Calculations on Sb₇Br₃ (#12) (at 3 gigapascals) with PBEsol yield an average volume per atom of 26.8 A^3/atom.
Calculations on YInGa₄Al₂N₈ (#6) (uniaxial strain ∥ [100]: -1.2%) with PBEsol yield a computed direct band gap of 1.489 eV.